First-principles data

WC run on Ga4 S3 Se2 Te1 in Cm finished: ΔHf = -0.55 eV atom⁻¹
r2SCAN run on Al2 As3 B4 P3 in Cm finished: ΔHf = -0.18 eV atom⁻¹
PBEsol run on In2 N1 Sb1 in Pmc2_1 finished: ΔHf = 0.17 eV atom⁻¹
PBEsol run on Mg3 O6 Y2 in R3m finished: ΔHf = -2.97 eV atom⁻¹
vdW-DF2 run on Ag1 As2 Cu1 Ga4 Te4 in C222 finished: ΔHf = -0.28 eV atom⁻¹
rSCAN run on Ca3 O4 Sr1 in Cmmm (remark: doubtful: it includes the strain energy of another functional's geometry) finished: ΔHf = -3.17 eV atom⁻¹
r2SCAN run on Ga1 In2 N4 Y1 in Pm finished: ΔHf = -0.59 eV atom⁻¹
HSE06 run on As1 C2 Sb1 Ti4 in P-6m2 (remark: doubtful: it includes the strain energy of another functional's geometry) finished: ΔHf = -0.93 eV atom⁻¹
r2SCAN+SOC run on Ga1 Hf1 Sc1 Zn1 in F-43m (remark: doubtful: it includes the strain energy of another functional's geometry) finished: ΔHf = -0.42 eV atom⁻¹
SevenNet-l3i5 (machine-learned potential) run on Hf1 O8 P2 Sr1 in P-3 finished: ΔHf = -2.86 eV atom⁻¹
BLYP run on Ba1 O2 Y2 in I4/mmm finished: ΔHf = -2.45 eV atom⁻¹
MACE-MPA-0 (machine-learned potential) run on LaZn2Sb in P4/mmm finished: ΔHf = -0.46 eV atom⁻¹
BLYP run on Li2Pb2Se3 in C2/m finished: ΔHf = -0.93 eV atom⁻¹
r2SCAN run on Ir1 Ru1 Si2 Y1 in I-4m2 finished: ΔHf = -1.12 eV atom⁻¹
r2SCAN run on Rh3 W1 in P6_3/mmc finished: ΔHf = -0.28 eV atom⁻¹
SCAN run on Cd2 Pb2 Se1 Te3 in R3m (remark: doubtful: it includes the strain energy of another functional's geometry) finished: ΔHf = -0.36 eV atom⁻¹
LDA run on WMoIrRu in Pmmm finished: ΔHf = -0.15 eV atom⁻¹
PET-MAD-S 1.6 (machine-learned potential) run on Li2InAlS4 in I-42m finished: ΔHf = -1.33 eV atom⁻¹
HSE06 run on Na1 Sb1 Te2 in R3m finished: ΔHf = -0.48 eV atom⁻¹
PBEsol+D3(BJ) run on Mg1 O5 Sr4 in I4/mmm finished: ΔHf = -3.04 eV atom⁻¹
r2SCAN run on Mn8B3C in P422 finished: ΔHf = 0.00 eV atom⁻¹
r2SCAN run on Al1 As1 Ga4 N4 in I-4m2 finished: ΔHf = -0.58 eV atom⁻¹
PBEsol run on CaIn2O4 (calcium indate) in P2_1/m finished: ΔHf = -1.97 eV atom⁻¹
PET-OMat-S (machine-learned potential) run on Cd1 Mg5 Se6 in Cm finished: ΔHf = -1.15 eV atom⁻¹
HSE06 run on N1 Ni6 Zn2 in P4/mmm finished: ΔHf = -0.09 eV atom⁻¹
r2SCAN+rVV10 run on Co1 Pt8 in I4/mmm finished: ΔHf = -0.08 eV atom⁻¹
AM05 run on LuH2S2Cl in P21/m finished: ΔHf = -1.23 eV atom⁻¹
mBEEF run on Hf1 Mo1 Rh1 Zr1 in P4mm finished: ΔHf = -0.54 eV atom⁻¹
LDA run on Ba2 Br6 K1 Tl1 in R3 finished: ΔHf = -2.04 eV atom⁻¹
r2SCAN+SOC run on C2 Nb1 V2 in R-3m finished: ΔHf = -0.62 eV atom⁻¹
r2SCAN+SOC run on Br1 Cl3 N4 Th4 in I4mm finished: ΔHf = -2.40 eV atom⁻¹
vdW-DF2 run on MnCoNi4 in Pmm2 finished: ΔHf = -0.01 eV atom⁻¹